DFT results

Formula  Space group  Case  Functional  Remark  Result
amorphous indium gallium zinc oxide with an atomic ratio of In:Ga:Zn = 10:1:1  -  O atom (bonded to 3 In; 3.08 Å from the defect) at interstitial H (charge +1; as a hydroxyl; nearest metals In at 2.5 Å, In at 2.6 Å, In at 2.6 Å, In at 2.7 Å and In at 3.2 Å)  r2SCAN  not checked against measurements; a learned potential made the glass; without the cell's charged background, about 0.2 eV higher per unit of positive charge; with the core hole its sign may differ  O 1s binding energy shift in the initial-state approximation, relative to the O mean in the pristine film -0.17 eV; initial-state contribution to the O 1s binding energy shift, referenced to the same atom with no defect present 0.10 eV
V2N  P-31m, no. 162  point defect O_{i}, minimum-energy configuration, O uptake from O2 gas  RPBE on rescaled r²SCAN geometries  not checked against measurements  heat of solution without zero-point correction -1.64 eV; ZPE-corrected solution energy (ZPE from r2SCAN) -1.60 eV
ferroelectric Pca2_1 Hf0.5Zr0.5O2(001) film sandwiched between Ti-terminated TiN(111) electrodes under short-circuit conditions  -  8 cation planes thick, ordered alloy, rock-salt TiN strained to fit the film, abrupt single-domain model, polarization counted from cubic fluorite, with 1/2 O removed and 1/2 N added for each outermost cation at its top interface, polarized toward the top interface  PBEsol with a finer k-mesh on r²SCAN+rVV10 geometries  not checked against measurements; the film became distorted at an interface; the reference film became distorted at an interface; includes any change in the interface's reconstruction  energy change from the stoichiometric interface (relative to O2 and N2 at 0 K, uncorrected) 1.72 eV per O replaced
β-ZrF4(100) with one extra ZrF4 unit  -  ligand transfer F* + TiCl4 → Cl* + TiFCl3, which hands Cl to the added Zr atom (originally bonded to 6 F; already with 2 Cl in place of as many F), A = 1.54 nm² per surface cell  RPBE//r²SCAN+rVV10  not checked against measurements; other bonds change too  net reaction energy including product desorption, relative to the separated reactants 0.25 eV; desorption energy of the product molecule -0.68 eV
otherwise H-covered Ge(110)  -  reaction F* + H* → HF(g) (recombinative desorption) at two bonded surface atoms (Ge-F and Ge-H), 1.36 nm² cell  r²SCAN+rVV10  -  ZPE correction to the barrier -0.08 eV; ZPE contribution to the reaction energy, taken to the separated products -0.01 eV
CuAl2  I4/mcm, no. 140  randomly distributed substitutional Ag on Al sites, c = 11.9/100 per lattice site, or 18% relative to Al sites only  r²SCAN on PBEsol geometries  -  electronic density of states at the Fermi energy, N(E_F) 0.31 states/(eV atom)
pristine Mo(110)  -  band of the C-C stretch of CH3 bonded to C (one mode per cell) at the reacting site before the step Et* + H* → C2H6 (earlier: C2H6 dissociates at a bond to H), A_cell = 1.1 nm²  PBEsol  such values missed their lab check in r2SCAN+rVV10  harmonic vibrational wavenumber ν̃ 974 cm-1
theta-Al2O3  -  Ga_{Al}–V_{O} center, charge -1, spin 1/2, on the Al site with 4 O at a mean 1.77 Å and the O site with 3 Al at a mean 1.79 Å, about C1 symmetry, nucleus: Al with 3 O at 1.81 to 1.88 Å and 1 Ga at 2.42 Å, 2.99 Å from the atom with the most spin  HSE06  the isotropic part lacks core polarization  aluminum-27 A-tensor principal value closest to zero -15.8 MHz; intermediate-magnitude principal value of the ²⁷Al hyperfine tensor -18.0 MHz; largest-magnitude principal value of the ²⁷Al hyperfine tensor 35.3 MHz
diamond cubic Si  Fd-3m, no. 227  point defect Ba_{Si}, charge state +1, 1 unpaired electron, off-center Ba  r²SCAN + T-matrix  not checked against measurements; leaves out scattering by the defect's spin or reorientation; rough, as an atom is too loosely held to be harmonic  minimum resonant phonon-scattering frequency, sharp or broad, from the phase shifts δ(ω) 0.65 THz
fragmentation of adsorbed CH2CHN(CH2)CH2 into CH2CHNCH2 and CH2 adspecies on Al-terminated Ni2Al3(10-11)  -  -  optB88-vdW//rev-vdW-DF2  the same calculation in rev-vdW-DF2 missed its lab check  reaction barrier measured from the adsorbed reactant 1.54 eV
AlN  P63mc  recoiling Al atom, wurtzite structure, bonded to 4 N, 192-atom cell at 0 K, kicked about 3° off [000-1], 69° from pointing at a bonded neighbour, on a line that passes 0.2 Å from the N atom 3.1 Å ahead  r²SCAN molecular dynamics  -  max. KE of any other atom (E_PKA = 11.9 eV) 1.6 eV; max. KE of any other atom (E_PKA = 14.3 eV) 2.4 eV; max. KE of any other atom (E_PKA = 17.2 eV) 3.3 eV; max. KE of any other atom (E_PKA = 20.6 eV) 4.7 eV; max. KE of any other atom (E_PKA = 24.8 eV) 6.5 eV; max. KE of any other atom (E_PKA = 29.7 eV) 8.7 eV
monoclinic (P21/c) Hf0.5Zr0.5O2 with Ca on 3.12% of the cation sites and Ta on 6.25% of the cation sites  -  stress-free, one quasi-random Zr15Hf14Ta2CaO64 cell  r²SCAN+rVV10  not checked against measurements  ΔE vs. Pca2_1 -36.6 meV per formula unit
Si-Si bond rupture of SiH2-Si under attack by OH⁻ (with N(CH3)4⁺) in aqueous solution, on an edge of a ten-atom cage of silicon with H caps, as on a (100) face (cluster model)  -  3 extra explicit H2O, [preassociated etchant] = 1 M, associative mechanism  ωB97M-V/C-PCM//B3LYP-D4  this method missed its lab check; no saddle was found, so a constrained structure stands in for it  G_rel of the second TS (Si–Si bond rupture, 25 °C, zero at the isolated reactants) 19.9 kJ mol⁻¹
Al3Sc  Pm-3m, no. 221  substitutional Pd on the Sc sublattice at an anti-phase boundary on (111), displacement vector 1/2[1-10], relative to its bulk site  PBEsol on rescaled r²SCAN geometries (VASP)  not checked against measurements; the reference site may not be converged; a lower structure may be missing  site energy at 1.2 Å from the fault center with 11 Al and 1 Sc neighbors -0.660 eV; relative energy of the site adjacent to 12 aluminum atoms at a distance of 3.5 Å from the middle of the fault -0.132 eV
CH3NCH2* on Co/Si-terminated CoSi2(110)  -  -  rev-vdW-DF2  -  minimum bond length from adsorbed-species carbon to surface silicon 1.93 Å; minimum bond length from adsorbed-species nitrogen to surface silicon 1.74 Å; d_max(C-H) within the adsorbate 1.11 Å; d_max(C-N) within the adsorbate 1.46 Å
monoclinic HfO2  -  Sc_{Hf}–Ta_{Hf} center, charge +1, spin 1/2, about C1 symmetry, nucleus: Sc with 7 O at 2.05 to 2.31 Å, part of the defect, 2.19 Å from the atom with the most spin  HSE06  not checked against measurements  scandium-45 quadrupole coupling constant (QCC) -14.2 MHz; asymmetry parameter of the electric-field-gradient (EFG) tensor 0.33